α-quartz GeO2, niobium atom occupying a germanium lattice site by HSE (remark: a further charge may be stable; this method missed its lab check) → highest stable charge 1 e, lowest stable charge -1 e
an NbOI2-type monolayer of NbOClBr (Cl and Br on alternate bridges, with the metals paired across Cl), relaxed from a polar start by LDA (remark: not checked against measurements) → lattice constant along the metal-oxygen chain axis 3.816 Å, lattice constant along the halogen-bridged axis 6.780 Å, thickness between its outer atomic planes 3.85 Å, metal dimerization (long minus short metal-metal distance across the halogen bridges) 0.968 Å, in-plane 2D polarization 52 pC/m, effective charge of a metal atom over its polar displacement 10.8 e
O vacancy with added 2 H near the interface of amorphous Al2O3 on ZnO(11-20), 0.5 Å into the amorphous Al2O3 from interface 1 by r²SCAN (remark: one site in one model; not checked against measurements) → binding energy (positive if bound) relative to 2 free H atoms (charge 0 before and after) 5.65 eV
4H-SiC [P63mc], Te on C's site, 4H polytype, quasi-cubic (k) C site, neutral by PBEsol (partly with r2SCAN force constants) + T-matrix (remark: not checked against measurements; from a small supercell, whose images affect the defect strongly) → lowest resonant phonon-scattering frequency (sharp or broad, from the scattering phase shifts) 2.8 THz
α-BeO, migration of the potassium interstitial, path: the lowest for long-range travel within one plane, charge +1 by GGA-PBEsol (remark: not checked against measurements) → lowest principal value of the saddle's elastic dipole less the ground state's orientation average (positive if it expands the crystal) -9.4 eV, middle principal value of the saddle's elastic dipole less the ground state's orientation average (positive if it expands the crystal) -6.7 eV, highest principal value of the saddle's elastic dipole less the ground state's orientation average (positive if it expands the crystal) 17.5 eV
NH2/H-terminated GaN(10-10) (one NH2 on each surface Ga, one H on each surface N), band of the Hf-N stretch of NH bonded to Ga and Hf (mixed with the Ga-N stretch of NH bonded to Ga and Hf; one mode per cell) at the reacting site after the step N-H* + HfCl4 → N-HfCl3* + HCl, 1.0 nm² cell by GGA-PBEsol (remark: not checked against measurements; the product may have lower forms; rough, from few k-points) → infrared intensity (per cell, summed over both in-plane directions) 91 km/mol
Ta3N5 [Cmcm, no. 63], iridium atom occupying a tantalum lattice site, on the 8f site with 6 N neighbours at a mean 2.09 Å by r²SCAN → distance from the Ir atom to its nearest neighbour, N (charge +6) 1.77 Å, displacement of the Ir atom from the lattice site (charge +6) 0.27 Å, distance from the Ir atom to its nearest neighbour, N (charge +5) 1.83 Å, displacement of the Ir atom from the lattice site (charge +5) 0.22 Å, distance from the Ir atom to its nearest neighbour, N (charge +4) 1.89 Å, displacement of the Ir atom from the lattice site (charge +4) 0.16 Å
m-ZrO2 (001) slab in vacuum (P21/c, 6 cation layers), 2×1 cell, bare, doped with 2 Ga for Zr and 1 O vacancy per 54 Å² cell, dopants in the middle layers by LDA on r2SCAN+rVV10 geometries (remark: not checked against measurements; the doped film is only metastable) → solution energy (taking up β-Ga2O3 and giving off monoclinic ZrO2) 0.961 eV per Ga, magnitude of the change on doping in the vacuum-level step 0.06 eV
a-In–Ga–Zn–O with cation ratio In:Ga:Zn = 3:1:1, In atom (neighbours O at 2.06, 2.08, 2.29 and 2.35 Å; H at 1.75 Å; nearest metal Zn at 3.14 Å; 1.75 Å from the defect) at an O vacancy holding one H (charge -1; as H on metal; the missing O was bonded to 4 In; nearest metals In at 2.1 Å, In at 2.1 Å, In at 2.5 Å, In at 2.6 Å and In at 2.8 Å) by r²SCAN (remark: such values missed their lab check, which had only other elements; a learned potential made the glass; it may ionize in a larger cell; metals trap two of the electrons, and in HSE06 such forms are almost never as stable as charge +1; the sign means little, as η is near 1) → quadrupole coupling C_Q of ¹¹⁵In 275 MHz, field-gradient asymmetry η 0.96
rearranged form of bare β-Si3N4(0001), one impact of a neutral 50 eV Ar atom, incident at 75° from the normal, on a line that passes 1.55 Å from N 0.5 Å below the top and 1.64 Å from Si 0.9 Å below the top, slab at 0 K, depths below the host's highest atom, negative above it by r2SCAN molecular dynamics (remark: one trajectory, not a mean) → distance from the projectile to its nearest atom (at 25.9 fs) 3.29 Å, distance from the projectile to its nearest atom (at 30.1 fs) 3.35 Å, distance from the projectile to its nearest atom (at 52 fs) 1.88 Å, distance from the projectile to its nearest atom (at 74 fs) 2.24 Å, distance from the projectile to its nearest atom (at 97.4 fs) 3.02 Å, distance from the projectile to its nearest atom (at 125.3 fs) 3.81 Å
2H-MoTe2 (P63/mmc) doped on the Te site to Se/(Se + Te) = 6.25% (1.6×10²¹ cm⁻³), bulk layered crystal, periodic array of neutral dopants, at the undoped r2SCAN+rVV10 lattice, no spin-orbit coupling by r2SCAN on r2SCAN+rVV10 geometries (remark: not checked against measurements) → energy of the conduction valley at K relative to the band edge (undoped host) 0.139 eV, change on doping in the energy of the conduction valley at K relative to the band edge -0.044 eV, depth of the valence valley at K below the valence band edge (undoped host) 0.071 eV, change on doping in the depth of the valence valley at K below the valence band edge 0.044 eV
OsAl [Pm-3m, no. 221], vacancy-assisted gold migration, on Os's site, paired with a vacancy of Os by r²SCAN (remark: this method missed its lab check; an upper bound) → activation energy of diffusion at a fixed vacancy concentration 2.88 eV
bare (110) surface of GaAs, etch step (*As)2(*AsH)GaF → the surface without it + GaF(g) (GaF leaving; once the site has reacted with 1 HF), 1.35 nm² cell by r2SCAN+rVV10 (remark: not checked against measurements; a spin crossing wasn't calculated; a structure isn't fully relaxed; it's only for a move to another site; the saddle may be that of another motion) → activation barrier 2.66 eV, reverse barrier (from the adsorbed products) 0.97 eV
phosphorus vacancy near the interface of Al2O3 with the In-terminated (001) surface of InP, 7.9 Å into the InP from interface 2, the lower cation-terminated (001) face of InP against Al2O3, at a site bonded to 4 In by HSE (remark: one site in one model; a metastable level; this method missed its lab check; includes rebonding) → vertical level above valence band of InP (charge 0 to -1) 1.56 eV, relaxation energy after the vertical transition (charge 0 to -1) 0.64 eV, vertical level above valence band of InP (charge -1 to 0) 0.48 eV, relaxation energy after the vertical transition (charge -1 to 0) 0.44 eV, mass-weighted displacement ΔQ between the charge states (0/-1) 11.8 amu^½ Å
substitutional Pt on the P site in freestanding single-layer black phosphorus by HSE (remark: the same atoms are lower as another defect; such sites, shapes and spins missed their lab check) → net spin moment (charge -1) 0.0 μB, distance from the Pt atom to its nearest neighbour, P (charge -1) 2.31 Å, Bader charge of the Pt atom (charge -1) -0.30 e
O vacancy near the amorphous SiO2/β-Ga2O3(-201) interface, 1.7 Å into the β-Ga2O3 from interface 1, at a site bonded to 3 Ga by TASK (remark: one site in one model; a metastable level in HSE06; a nearby site is lower; a lower state of another sort isn't counted; not converged with the cell's size; the same calculation in HSE06 missed its lab check) → transition level above valence band of β-Ga2O3 (+2/+1) 2.46 eV
the reaction WCl5(g) + 5/6 B2H6(g) → W(s) + 5/3 BCl3(g) + 5/2 H2(g) by rev-vdW-DF2 (remark: this method missed its lab check, putting depositions too far uphill) → electronic reaction energy -1.62 eV, reaction free energy with each gas at 1 bar (200 °C) -3.15 eV, reaction free energy with each gas at 1 bar (300 °C) -3.40 eV, reaction free energy with each gas at 1 bar (400 °C) -3.66 eV
O vacancy with added NH near the interface of SiO2 on the polar faces of 4H-SiC, 0.7 Å into the amorphous SiO2 from interface 2, the C face, (000-1), of 4H-SiC against SiO2 by r²SCAN (remark: one site in one model; this method missed its lab check) → N-H bond length (charge state 0) 1.008 Å, harmonic N-H stretch wavenumber (charge state 0) 3561 cm-1, anharmonic N-H stretch wavenumber (charge state 0) 3404 cm-1, harmonic N-D stretch wavenumber (charge state 0) 2602 cm-1, anharmonic N-D stretch wavenumber (charge state 0) 2518 cm-1
gaseous TiOBr, name: bromooxotitanium by binary-encounter-Bethe (BEB) theory on Hartree-Fock orbitals with an ωB97M-V threshold (remark: not checked against measurements; its ionization threshold is unsure) → electron-impact ionization rate coefficient (Maxwellian electrons, kT = 2 eV) 2.9e-16 m³/s
pre-reaction complex of the gas-phase abstraction Sb(N(CH3)2)3 + O → Sb(CH3NCH2)(N(CH3)2)2 + OH, triplet by PBE0-D3(BJ)//ωB97X-D3(BJ) (remark: not checked against measurements) → enthalpy at 298 K relative to the separated reactants -158.8 kJ/mol
AlH3(N(CH3)3) adsorbed on Al-terminated θ-CuAl2(001) precovered with 2.2 Me-amd per nm², 1.83 nm² cell, Me-amd: N,N'-dimethylacetamidinate by optB88-vdW//rev-vdW-DF2 (remark: the same calculation in rev-vdW-DF2 missed its lab check on clean surfaces; the layer has a lower arrangement that the search missed; the clean surface's cell may differ in width) → change in adsorption energy from the clean surface (positive if weaker) 0.47 eV
polar orthorhombic (Pca21) ZrO2 with Ce on 12.5% of the cation sites, (001) film at -2% biaxial strain, one quasi-random Zr28Ce4O64 cell, uniform polarization reversal with oxygen crossing the cation planes, through Pbcm by r2SCAN+rVV10 (remark: this method missed its lab check; real films switch at far lower fields) → intrinsic coercive field from the path's steepest slope (forward) 13.9 MV/cm, intrinsic coercive field from the path's steepest slope (backward) 12.9 MV/cm
amorphous In-Ga-Zn oxide (In:Ga:Zn = 3:2:1), In atom (bonded to 6 O; 3.46 Å from the defect) at an O vacancy holding two H (charge +2; as one H on metal and a hydroxyl; the missing O was bonded to 2 In and 1 Ga; nearest metals In at 2.0 Å, In at 2.1 Å, Ga at 2.8 Å, Ga at 3.0 Å and Ga at 3.4 Å) by r²SCAN (remark: not checked against measurements; a learned potential made the glass; without the cell's charged background, about 0.2 eV higher per unit of positive charge; with the core hole its sign may differ) → initial-state In 1s binding-energy shift (relative to its element's mean in the defect-free film) -0.40 eV, initial-state In 1s binding-energy shift (relative to the same atom without the defect) 0.00 eV
a-In–Ga–Zn–O with cation ratio In:Ga:Zn = 3:1:2, In atom (bonded to 6 O; to 5 O without the defect; 3.61 Å from the defect) at an O vacancy (charge +2; the missing O was bonded to 1 In, 1 Ga and 1 Zn; nearest metals Zn at 1.8 Å, Ga at 2.0 Å, In at 2.6 Å, In at 3.3 Å and In at 3.4 Å) by LAK on r2SCAN geometries (remark: such values missed their lab check, which had only other elements; a learned potential made the glass; the structure isn't a minimum in HSE06) → quadrupole coupling C_Q of ¹¹⁵In -249 MHz
polar orthorhombic (Pca21) HfO2 with La on 6.25% of the cation sites and compensating vacancies on 1.56% of the O sites, (111) film at -1% biaxial strain, one quasi-random Hf30La2O63 cell, uniform polarization reversal through the tetragonal structure by LDA (remark: the same calculation in r2SCAN+rVV10 missed its lab check; the tetragonal structure is distorted; real films switch at far lower fields) → intrinsic coercive field from the path's steepest slope (forward) 12.5 MV/cm, intrinsic coercive field from the path's steepest slope (backward) 11.1 MV/cm
interstitial H near the interface of nitrided SiO2 on Si0.75Ge0.25(110) strained to Si, 5.1 Å into the amorphous SiO2 from interface 2, bonded to 1 O at charge +1, bonded to 1 Si at charge -1 by r²SCAN (remark: one site in one model; one charge is only metastable; its depth differs with its charge; the same calculation in HSE06 missed its lab check) → transition level above valence band of Si0.75Ge0.25 (+1/0) 1.10 eV, transition level above valence band of Si0.75Ge0.25 (0/-1) -0.74 eV
Al0.25Ga0.75N(0001) with an overlayer of Al2O3, Al atom (bonded to 4 O at 1.79 to 1.94 Å and 1 Al at 2.46 Å; 1.5 Å from the defect's centre; 2.4 Å into the amorphous Al2O3 from the interface at the Ga face (0001) of Al0.25Ga0.75N) at an O vacancy (charge 0; 2.7 Å into the amorphous Al2O3 from the interface at the Ga face (0001) of Al0.25Ga0.75N) in a stack by HSE06 ΔSCF (remark: atoms' shifts narrowly missed their lab check; one small model of the interface; the glass has partly ordered; atoms move off their sites; the frozen core made Al's shifts 12% off in test molecules) → core-level Al 2p binding-energy shift (relative to the same atom without the defect) -0.73 eV
third transition state in the aqueous cleavage of the Si-O bond of Si(OH)3-OSi(CH3)3 (a cluster model of a silylated oxide or low-k film) by water (helped by H3PO4), 3 further explicit waters, etchant at 1 mol/L, associative path; at this point: Si-O breaks by B3LYP-D4/C-PCM → Si-O distance (bond to the leaving group) 2.316 Å, magnitude of the imaginary frequency 145 cm-1
CHCHC adsorbed on the Al-terminated NiAl(100) surface by rev-vdW-DF2 (remark: this method missed its lab check) → formation energy (against CH4(g) and H2(g)) 3.27 eV
gaseous Mo(NtBu)2, name: bis(tert-butylimido)molybdenum by G0W0@ωB97X-D3(BJ)//ωB97X-D3(BJ) (remark: not checked against measurements; a ground state's spin is unsure) → binding energy of occupied level 19 (counted from the highest, with levels of like energy grouped) 22.4 eV, binding energy of occupied level 20 (counted from the highest, with levels of like energy grouped) 26.3 eV
clean (111)-oriented aluminum surface, one impact of a neutral 25 eV Ar atom, incident along the normal, aimed at a point 0.1 Å from the highest Al atom, on a line that passes 0.10 Å from Al at the top and 1.54 Å from Al 2.5 Å below the top, slab at 0 K by r2SCAN molecular dynamics (remark: one trajectory, not a mean) → kinetic energy of the atoms that stay (at the run's end, after 357 fs) 3.46 eV, gain in potential energy (at the run's end, after 357 fs) 6.12 eV, energy carried off by the damping that stands for the surrounding solid (at the run's end, after 357 fs) 14.00 eV
5.9 HF nm⁻² on initially bare Si(111) with the (2×2) adatom–rest-atom reconstruction, removal of one surface atom as SiF3(g), 1.53 nm² cell by RPBE//r2SCAN+rVV10 (remark: not checked against measurements; a rebuilt layer, which a real surface needn't reach; an upper bound) → removal energy (at the easiest site found, with any ligands taken from the surface) 2.70 eV